DFT results

crystal  space group  system  theory  remark  result
Sr₃Rh₇Cu₂  R3̄m, No. 166  at 5 GPa  BEEF-vdW  -  calculated bandgap 0.0 eV
ReCoIn  I4mm, No. 107  -  MACE-MPA-0 (machine-learned potential)  without LO-TO splitting  maximum zone-center phonon frequency (no LO-TO splitting) 185 1/cm
ZrMo₂SnSe₈  P2/m, No. 10  at 2 GPa  DFT (LDA)  -  calculated bandgap 0.0 eV
Pd₃In  Fm3̄m, No. 225  -  DFT-PBEsol  -  cell volume per atom 16 Å³ per atom
Ru₄CuAl₅  P4/mmm, No. 123  +1.5% uniaxial strain along [100]  PET-OMAD-S (machine-learned potential)  -  elastic strain energy 1.640 meV atom⁻¹; uniaxial stress σ (positive in tension) 2.659 GPa
CoReS₄  Cmmm, No. 65  -  DFT (r2SCAN)  doubtful  formation energy -0.3 eV/atom
CuAgAs₂O₄  P1, No. 1  -  B1WC  -  calculated direct gap Eg,dir 3.427 eV
CrAl  Fd3̄m, No. 227  +1.5% biaxial strain in the (110) plane  DFT-PBEsol  -  crystallographic density Dx 5.081 g/cm^3; ⟨dNN⟩ 2.527 Å; shortest Al–neighbor distance in the first coordination shell 2.547 Å; distance from aluminum to the furthest atom in its first coordination sphere 2.573 Å; out-of-plane strain ε⊥ for the (110) orientation -1.074 %